First-principles data

compound & system & theory & remark & result \\
\hline
one B atom on free-standing monolayer h-BN with a four-atom hole (one N and its three neighbours) whose 6 rim atoms are replaced by O & at the transition state for passing through & r2SCAN+rVV10 & the top is that of leaving the landing site, not of the opening itself; changing places with one of the sheet's atoms may be far easier & distance from the sheet's mid-plane 0.96 Å; Bader charge of B -0.01 e; magnetic moment in the PAW sphere of B 0.40 μB; shortest distance from the guest B to the sheet's O 2.55 Å; shortest distance from the guest B to the sheet's B 2.98 Å; largest displacement of an atom of the sheet 0.04 Å \\
one Re atom on free-standing monolayer 1T-HfSe2 with two Se vacancies, one in each face and as close as they can be & where it lands & r2SCAN+rVV10 & this method missed its lab check & distance from the sheet's mid-plane 1.39 Å \\
single silicon atom on a perfect, unsupported monolayer of hexagonal BN & at the saddle point for passage through the sheet & r2SCAN+rVV10 & bonds of the sheet break open & distance from the sheet's mid-plane 0.34 Å; Bader charge of Si 2.11 e; magnetic moment in the PAW sphere of Si 0.00 μB; shortest distance from the guest Si to the sheet's N 1.70 Å; shortest distance from the guest Si to the sheet's B 1.85 Å; largest displacement of an atom of the sheet 2.46 Å \\